Crystal & Space group & Case & experimental value & Method & Remark & ω_max(Γ) [cm^-1] \\
\hline
SnTe (stannous telluride) & P63mc & - & - & r2SCAN+rVV10 & without LO-TO splitting & 173 \\
Rb2LuScS4 & P-3m1 & - & - & r2SCAN+D3(BJ) & without LO-TO splitting & 350 \\
antiperovskite Sc3InN & Pm-3m & -2.4% uniaxial strain along [110] & - & optB88-vdW & without LO-TO splitting & 496 \\
Hf2N2O & I4/mmm & - & - & r²SCAN & without LO-TO splitting & 801 \\
AuTi2As3 & P-4m2 & - & - & PET-OMat-S (machine-learned potential) & without LO-TO splitting & 225 \\
CuNiSn & P4/nmm & - & - & PBEsol & without LO-TO splitting & 233 \\
alpha-magnesium dihydride & - & at 3 GPa & - & r²SCAN & without LO-TO splitting & 1612 \\
Mg2SeTe & R-3m & - & - & r²SCAN & without LO-TO splitting & 308 \\
CrFe2Pd2 & I4/mmm & at 3 GPa & - & r²SCAN & doubtful; without LO-TO splitting & 261 \\
In2GaTeSe2 & P3m1 & +1.6% uniaxial strain along [11-20], other dimensions held & - & PET-OMAD-S+D3(BJ) (machine-learned potential) & without LO-TO splitting & 253 \\
CaWO4 (calcium wolframate) & I41/a & - & highest zone-centre phonon = 912 cm⁻¹ (scheelite, single crystal, Raman, Ag mode) & PBEsol & without LO-TO splitting & 906 \\
Ca2AsPS6 & R3 & +1% biaxial strain in the (0001) plane, other dimensions held & - & r2SCAN+D3(BJ) & without LO-TO splitting & 568 \\
Ag2O3 (silver sesquioxide) & Fdd2 & +1.5% uniaxial strain along [001] & - & PBEsol & without LO-TO splitting & 576 \\
ZrMo5 & P4/mmm & - & - & PET-OMat-S (machine-learned potential) & without LO-TO splitting & 251 \\
Cd2Mg2SeS3 & C2 & - & - & HISS & without LO-TO splitting & 349 \\
CoAlSi & P21/m & - & - & r²SCAN & without LO-TO splitting & 460 \\